| Formula | Space group | System | Theory | Remark | Result |
|---|---|---|---|---|---|
| ordered Sn$_{0.125}$Ge$_{0.875}$ | R3 | In-on-Ge substitution (site 1 of 3), 1 in 28 | vdW-DF3-opt2 | doubtful: it includes the strain energy of another functional's geometry | substitution energy 0.3 eV |
| Au$_{2}$BaSe$_{4}$V(010) surface | I222 | 7.8 Å film | DFT (PBEsol) | - | surface energy σ 0.1 J/m2 |
| AgAu$_{3}$Sn$_{3}$(0001) surface | R$\bar{3}$ | 11.5 Å film | HISS | doubtful: it includes the strain energy of another functional's geometry | surface energy σ 0.4 J/m2 |
| CaHfIr$_{2}$Zr | I$\bar{4}$m2 | - | DFT (r2SCAN) | - | mean atomic volume 22 Å³ per atom |
| Cu$_{2}$GeSeTe$_{2}$(010) surface | Imm2 | 12.3 Å film | DFT (PBEsol) | - | work function φ 4.8 eV |
| Mg$_{3}$S$_{2}$Se(010) surface | Cc | 6.1 Å film | SCAN+rVV10 | - | surface energy σ 0.7 J/m2 |
| AlGa$_{2}$LaMg | I$\bar{4}$m2 | neutral La-on-Mg antisite, 25-atom cell, from the pure elements | r2SCAN+SOC | doubtful: it includes the strain energy of another functional's geometry | formation enthalpy 1.4 eV |
| ordered Mg$_{0.25}$Zn$_{0.75}$Pt | I4/mmm | Cd-on-Zn substitution (next to 4 Mg and 8 Pt), 1 in 15 | DFT (r2SCAN) | - | D(E) averaged from about 0.4 eV below to about 0.4 eV above E$_{F}$ 0.222 states/eV per atom |
| ε-Ti2N | P42/mnm | W substituting for Ti, 1 in 16 | r2SCAN+SOC | - | D(E) averaged from about 0.4 eV below to about 0.4 eV above E$_{F}$ 0.466 states/eV per atom |
| ordered PtSe$_{1.6}$Te$_{0.4}$ | P$\bar{3}$m1 | neutral Se-on-Pt antisite (site 1 of 3), 45-atom cell | GFN1-xTB (tight binding) | - | D(E) averaged from about 0.4 eV below to about 0.4 eV above E$_{F}$ 0.327 states/eV per atom |
| InGaSb2 | Pmc21 | (110) surface, 11.6 Å film | DFT (LDA) | doubtful: it includes the strain energy of another functional's geometry | surface energy σ 0.5 J/m2 |
| CaNi3Sb2 | C2/m | (100) surface, 14.2 Å film | TASK | - | D(E) averaged from about 0.2 eV below to about 0.2 eV above E$_{F}$ 0.614 states/eV per atom |